When a sheet of CrOF is calculated with DFT (PBEsol), the ionization energy is 6.1 eV.
We ran DFT (PBEsol) on CsCl-type potassium bromide and found that its mean electronic relative permittivity is 2.977, its long-wavelength refractive index (mean over directions) is 1.726 and its birefringence (extraordinary less ordinary index) is 0.000. As measured, KBr (Fm-3m) has a refractive index of 1.54 (infrared window material). As measured, KBr (phase not stated) has an electronic permittivity of 2.34 (4 K).